DFT results

| Formula | System | Theory | Remark | Zinc 2p core-level binding energy minus its mean value in the film without defects [eV] |
|---|---|---|---|---|
| amorphous form of InGaZnO4 | Zn atom (neighbours O at 1.95, 1.99, 2.04 and 2.09 Å; nearest metal Ga at 2.78 Å; 2.13 Å from the defect) at an O vacancy (charge +2; the missing O was bonded to 1 Ga and 3 Zn; nearest metals Zn at 2.1 Å, Zn at 2.6 Å, Zn at 2.7 Å, Ga at 2.9 Å and In at 3.5 Å) | HSE06 ΔSCF on r2SCAN geometries | not checked against measurements; a learned potential made the glass; without the cell's charged background, about 0.2 eV higher per unit of positive charge | 0.67 |